{"formula": "Cd1 Sb1", "sg": "#61", "case": "(0 1 0)-oriented surface, t_film = 12.2 Å", "xc": "vdW-DF-cx", "ionization potential [eV]": 4.47}
{"formula": "I8 Pb3 Sn1", "case": "ultrathin sheet", "xc": "DFT (PBEsol)", "ionization potential [eV]": 5.96}